First-principles data

Formula, Space group, Theory, Result
Ba2 Bi3 Pd4 Sr1, P-4m2, r2SCAN+rVV10, "plasma energy 2.81 eV; v_F,rms 4.17 ×10⁵ m/s; ρλ 27.7 ×10⁻¹⁶ Ω m²; smallest principal plasma frequency 2.01 eV; maximum plasma energy ħω_p 3.14 eV; resistivity–mean free path product along the best axis 22.0 ×10⁻¹⁶ Ω m²"
BaGe2F6, C2/c, DFT (r2SCAN), mean Bader basin volume V_Bader of Ba 25.2 Å³; mean Bader basin volume V_Bader of Ge 18.6 Å³; mean Bader basin volume V_Bader of F 14.5 Å³
C5 Fe2 U3, I4/mmm, DFT (r2SCAN), average interband dielectric loss factor ε″ over the 800–2500 nm band 27
Al1 Cd3 Pt4, P4/mmm, DFT (r2SCAN), Fermi-level density of states 0.26 per eV per atom
Co1 Ir1 O6 Sr2, P-1, r2SCAN+U, mean Bader basin volume V_Bader of Sr 15.6 Å³; mean Bader basin volume V_Bader of Co 8.5 Å³; mean Bader basin volume V_Bader of Ir 10.3 Å³; mean Bader basin volume V_Bader of O 12.2 Å³
Ag1 Fe1 Mo2 O8, C2/c, r2SCAN+U, net spin moment 0.0 μB/atom
Ce1 Cl6 Li2 Na1, R3, r2SCAN+U, VB1–VB2 splitting in the spin channel of the VBM 1.98 eV; energy offset to the valence-band maximum of the other spin channel 1.98 eV
Al1 Ba4 Cu3, Pmm2, DFT (r2SCAN), ε′(633 nm) -1.6; imaginary part of the dielectric function at 633 nm 15
Ca1 In2, P63/mmc, DFT (r2SCAN), R(450 nm) 66 %; R(550 nm) 69 %; R(633 nm) 69 %; R(650 nm) 67 %
Hf1 In6 La1, P4/mmm, DFT (r2SCAN), d_NN(Hf–In) 3.15 Å; nearest-neighbour In–In distance 3.15 Å; d_NN(La–In) 3.28 Å
Ca3Pd2Pt7, R-3m, DFT (r2SCAN), formation energy from the elements -0.8 eV/atom
ordered Mn2FeSn0.5Si0.5, P-4m2, DFT (r2SCAN), formation energy from the elements -0.1 eV/atom
Sc2Mg2CuAgAu2, P-4m2, DFT (r2SCAN), elastic shear modulus 37.9 GPa; modulus of elasticity in tension 101 GPa; Poisson's ratio 0.33; mass density 8.18 g/cm³; B 96.0 GPa; universal elastic anisotropy index 1.0
La4 Si1 Zn3, P4/mmm, DFT (r2SCAN), La 5d PDOS per atom integrated over occupied states 2.5; normalized first moment of the occupied La 5d projected density of states about E_F -1.73 eV; La 4f PDOS per atom integrated over occupied states 0.2; normalized first moment of the occupied La 4f projected density of states about E_F -1.02 eV; Zn 3d PDOS per atom integrated over occupied states 9.9; normalized first moment of the occupied Zn 3d projected density of states about E_F -7.19 eV
Ba3 Cl2 Ir1, C2/m, r2SCAN+rVV10, "plasma energy 1.18 eV; v_F,rms 1.68 ×10⁵ m/s; ρλ 62.9 ×10⁻¹⁶ Ω m²; smallest principal plasma frequency 1.07 eV; maximum plasma energy ħω_p 1.24 eV; resistivity–mean free path product along the best axis 56.5 ×10⁻¹⁶ Ω m²"
RbAs, P212121, r2SCAN+rVV10, mean Bader basin volume V_Bader of Rb 30.1 Å³; mean Bader basin volume V_Bader of As 37.5 Å³